Simulation summary

Compound & Symmetry & Case & Functional & Remark & Result \\
\hline
the product complex of the gas-phase ligand exchange WH2(O)Cl2 + AlH3 → WH3(O)Cl + AlH2Cl & - & singlet & ωB97M-V//ωB97X-D3(BJ) (ωB97X-V for some structures) & not checked against measurements & 298 K enthalpy referenced to the isolated reactants -177.7 kJ mol⁻¹ \\
MgO(100) at zero adsorbate coverage & - & ligand transfer O* + CH3COCl → O-CO(CH3)* + Cl*, which hands Cl to a top Mg atom (originally bonded to 5 O), 1.41 nm² cell & transition-state theory on ωB97M-V//r²SCAN+rVV10 & not checked against measurements & log10 of the rate per vacant site in s⁻¹ for barrier crossing from the gas phase, 1 Torr and 150 °C 3.1; log10 of the rate per vacant site in s⁻¹ for barrier crossing from the gas phase, 1 Torr and 250 °C 2.6; log10 of the rate per vacant site in s⁻¹ for barrier crossing from the gas phase, 1 Torr and 350 °C 2.3; log10 k_ads→TS (s⁻¹) at 150 °C, adsorbed state as reactant 8.7; log10 k_ads→TS (s⁻¹) at 250 °C, adsorbed state as reactant 9.3; log10 k_ads→TS (s⁻¹) at 350 °C, adsorbed state as reactant 9.7 \\
decomposition of surface-bound SiH3Cl to surface-bound SiH2Cl and H on Si-terminated PtSi(011) (b < a < c) bearing an F precoverage of 5.1 per nm² & - & 1.58 nm² cell & harmonic transition-state theory on optB88-vdW//rev-vdW-DF2 & the same calculation in rev-vdW-DF2 missed its lab check on clean surfaces' barriers & log10 k_f(200 °C) in s⁻¹ 4.7; log10 k_f(300 °C) in s⁻¹ 6.1; log10 k_f(400 °C) in s⁻¹ 7.1 \\
aqueous-phase oxidation of SiH3-H at the Si-H bond by the ClO⁻ anion & - & 3 further explicit waters, etchant at 1 mol/L, multistep oxidation & ωB97M-V/C-PCM//B3LYP-D4 & this method missed its lab check; no saddle was found, so a constrained structure stands in for it & free energy of the Si–O bond-forming transition state TS1 relative to the isolated reactants at 25 °C 62.8 kJ mol⁻¹ \\
isolated slab with 6 metal-atom layers built from bulk P42/nmc ZrO2 in the (101) orientation & - & indexed on a 3.6 × 3.6 × 5.2 Å cell, 1×2 cell, bare, doped with 2 Al for Zr and 1 O vacancy per 91 Å² cell, dopants in the outermost cation layer & LDA on r²SCAN+rVV10 geometries & not checked against measurements & Al incorporation energy with corundum as the source and monoclinic ZrO2 as the sink 0.820 eV per Al; doping-induced change in the vacuum level difference (dopant-side surface minus opposite surface) 0.06 eV \\
aluminium antimonide & F-43m & Cu_Al at the Al core of the 30° Shockley partial dislocation, Burgers vector 1/6⟨112⟩, line along ⟨110⟩, glide plane (111), core structure: glide set, with its core atoms paired along the line, one defect per 17.5 Å of line & HSE06 on r²SCAN geometries & the same calculation in r2SCAN missed its lab check in Si & binding energy to the dislocation (positive = attractive) for a mid-gap Fermi level, charge state 0 at the core and -2 in the bulk 0.33 eV; binding energy to the dislocation in charge state +1 (positive = attractive) 1.67 eV; binding energy to the dislocation in charge state 0 (positive = attractive) 1.35 eV; binding energy to the dislocation in charge state -2 (positive = attractive) -0.08 eV \\
amorphous Ga-Zn-O with Ga:Zn = 1:2 & - & O atom (bonded to 2 Ga and 1 Zn; 3.13 Å from the defect) at interstitial H (charge -1; as H on metal; nearest metals Zn at 1.6 Å, Zn at 2.0 Å, Zn at 2.7 Å, Zn at 2.9 Å and Zn at 3.0 Å) & r2SCAN meta-GGA & such values missed their lab check; a learned potential made the glass; usually not the lowest form at this charge; includes a lasting rearrangement of the glass & C_Q(¹⁷O) 5.10 MHz; EFG asymmetry parameter η 0.59 \\
m-hafnium(IV) oxide & - & niobium-yttrium pair (Nb_Hf–Y_Hf), charge -1, spin 1/2, about C1 symmetry, nucleus: O with 3 Hf at 2.10 to 2.28 Å and 1 Nb at 2.22 Å, 2.22 Å from the atom with the most spin & r²SCAN on HSE06 geometries & in a test radical the isotropic part was over 25% off the all-electron value & isotropic part of the ¹⁷O hyperfine tensor -2.67 MHz; anisotropic part b of the ¹⁷O hyperfine interaction (A∥ = a_iso + 2b) -3.29 MHz \\
a-InGaZnO (In:Ga:Zn = 1:4:1) & - & O atom (bonded to 3 Ga; 2.68 Å from the defect) (the lower in coupling of 2 such) at an O vacancy holding one H (charge +1; as H on metal; the missing O was bonded to 1 In and 2 Ga; nearest metals Ga at 1.8 Å, Ga at 1.9 Å, In at 2.4 Å, Ga at 3.2 Å and Ga at 3.5 Å) & LAK on r²SCAN geometries & such values missed their lab check; a learned potential made the glass & C_Q(¹⁷O) 5.65 MHz \\
hexagonal gallium mononitride & - & manganese-scandium pair (Mn_Ga–Sc_Ga), charge +1, spin 3/2, about Cs symmetry, nucleus: Ga with 4 N at 1.93 to 1.98 Å, 3.25 Å from the atom with the most spin, mean of 2 alike & DD-PBE0 on HSE06 geometries & the isotropic part lacks core polarization & A_iso(⁶⁹Ga) 11.1 MHz; Ga-69 dipolar hyperfine constant A_dip (A∥ = A_iso + 2A_dip) 0.67 MHz \\
additional gallium atom in the amorphous Ni60Nb40 matrix & - & relaxed from the largest voids, mean over sites & PBEsol on r²SCAN geometries & the same calculation in r2SCAN missed its lab check; a learned potential made the glass; single hops understate the barrier to diffusion & activation energy of the lowest-barrier elementary jump 1.19 eV \\
layer of atomic F on the Ni-terminated δ-Ni2Si(100) surface & - & axes b < a < c, 5.7 F atoms/nm² & RPBE on rescaled rev-vdW-DF2 geometries & the same calculation in rev-vdW-DF2 missed its lab check on pure metals; the clean slab may be magnetic & average adsorption energy per F atom relative to HF(g) − ½ H2(g), negative if exothermic -0.57 eV \\
unsupported (-201) nanosheet of 6 cation layers taken from the θ polymorph of Al2O3 (C2/m) & - & indexed on a 11.8 × 2.9 × 5.6 Å cell, 2×1 cell, with 4 H2O taken up on each face per 41 Å² cell & r²SCAN+rVV10 & not checked against measurements & effective coordination number (ECoN) of cation layer 1, counted from the surface (average of the two surfaces) 4.9; effective coordination number (ECoN) of cation layer 2, counted from the surface (average of the two surfaces) 4.9; effective coordination number (ECoN) of cation layer 3, counted from the surface (average of the two surfaces) 4.9 \\
intermediate in the aqueous cleavage of the Si-N bond of Si(OH)2F-NHSiH3 (a cluster model of silicon nitride) by HF with HCl & - & 3 further explicit waters, etchant at 1 mol/L, its parts already together, associative path; at this point: adduct & ωB97M-V/SMD//B3LYP-D4 & - & Wiberg bond index of the Si–N bond to the leaving group 0.44; IAO-derived charge of the silicon center 1.96 e; intrinsic atomic orbital (IAO) charge of the departing nitrogen -0.94 e \\
vanadium aluminium carbide & P63/mmc & vacancy-assisted chromium migration, on Al's site, paired with a vacancy of Al & PBEsol on r²SCAN geometries & the same calculation in r2SCAN missed its lab check & activation energy for diffusion with a frozen-in vacancy concentration 1.10 eV \\
substitutional bismuth on an titanium site in a-TiB2 & - & mean over sites & PBEsol on r²SCAN geometries & not checked against measurements; a learned potential made the glass; other atoms move most in some hops; sites were chosen for an easy hop of the host's atom & activation barrier for a jump into an adjacent vacant Ti site 1.52 eV \\